optB88-vdW gives H_i× in NbP in I41md (supercell size: 36 atoms) a computed HOMO-LUMO energy gap ΔEHL of 0.000 eV. LAK predicts that Sn2S3Te in Ima2 has a computed HOMO-LUMO energy gap ΔEHL of 0.143 eV.